DFT results

r²SCAN run on B11 AuTi (P4/nmm), (111) slab finished: γ_surf = 1.73 J/m2
r²SCAN run on Nb6OsPd (Pm-3), (110) surface finished: γ_surf = 2.82 J/m2
r2SCAN+rVV10 run on In4Se3S2 (C2/m), (20-3) surface finished: γ_surf = 0.31 J/m2
r2SCAN+rVV10 run on hexagonal Gd3Pt5 (P-62m), (10-11) slab finished: γ_surf = 1.69 J/m2
r2SCAN+rVV10 run on tetragonal Al3Fe (P42/mnm), (110) slab, ISPIN = 1 finished: γ_surf = 2.16 J/m2
r²SCAN run on orthorhombic BMnY (Cmcm), (010) slab finished: γ_surf = 0.99 J/m2
r²SCAN run on orthorhombic HfMoNi6 (Pmm2), (211) slab, ISPIN = 1 finished: γ_surf = 2.53 J/m2
r²SCAN run on antiperovskite Co3InN, (111) slab finished: γ_surf = 1.47 J/m2
r²SCAN run on hexagonal GaNTi2 (P63/mmc), (20-21) slab finished: γ_surf = 1.90 J/m2
r²SCAN run on triclinic Al13Fe2 (P-1), (001) slab finished: γ_surf = 1.17 J/m2
r2SCAN+rVV10 run on RuTeSe (P213), (210) surface finished: γ_surf = 1.50 J/m2
r²SCAN run on tetragonal BiCuOTe (P4/nmm), (101) slab finished: γ_surf = 0.37 J/m2
r²SCAN run on Ta2Ni5 (Ibam), (101) surface, no spin finished: γ_surf = 2.52 J/m2
r2SCAN+U+rVV10 run on rhombohedral AlO3V (R-3), (100) slab finished: γ_surf = 1.77 J/m2
r²SCAN run on Cr5Al2C3 (R-3m), (10-11) surface finished: γ_surf = 2.04 J/m2
r²SCAN run on ZnZr6N3 (P21/m), (30-1) surface finished: γ_surf = 1.70 J/m2
r²SCAN run on monoclinic AgLi3Zn (P21/m), (21-1) slab finished: γ_surf = 0.76 J/m2
r2SCAN+rVV10 run on tetragonal SbSn4Sr3 (I4/mcm), (001) slab finished: γ_surf = 0.58 J/m2
RPBE run on monoclinic Ag5Pd6Sn (P2/m), (001) slab finished: γ_surf = 0.76 J/m2
r²SCAN run on La3RhO6 (R-3), (10-11) surface, another cut (remark: may be polar) finished: γ_surf = 1.21 J/m2
r²SCAN run on hexagonal CuPbTm (P63mc), (10-12) slab, same facet, different termination finished: γ_surf = 1.18 J/m2
r2SCAN+rVV10 run on tetragonal Ag2CdZn (P4/mmm), (001) slab finished: γ_surf = 1.34 J/m2
r²SCAN run on NaTbO2 (I41/amd), (100) surface finished: γ_surf = 0.83 J/m2
r2SCAN+rVV10 run on Mg2In2Te5 (C2), (20-1) surface finished: γ_surf = 0.48 J/m2
r²SCAN run on BiV47N24 (Cm), (11-1) surface finished: γ_surf = 2.24 J/m2
r²SCAN run on CaZnSiO4·H2O (Cc), (010) surface finished: γ_surf = 0.70 J/m2
r2SCAN+rVV10 run on cubic BiLaPd (F-43m), (310) slab finished: γ_surf = 1.14 J/m2
r²SCAN run on tetragonal Al4Cu15Zn (P4/mmm), (115) slab finished: γ_surf = 1.47 J/m2
r2SCAN+D4 run on SiTe (Pnma), (100) surface finished: γ_surf = 0.21 J/m2
r²SCAN run on trigonal BeNi15Si24 (P3m1), (01-12) slab, ISPIN = 1 finished: γ_surf = 1.76 J/m2
r²SCAN run on Zn2Ni3SnO8 (C2/m), (11-2) surface finished: γ_surf = 1.32 J/m2
r²SCAN run on orthorhombic CrHgO4 (Cmcm), (011) slab, ISPIN = 1 finished: γ_surf = 0.29 J/m2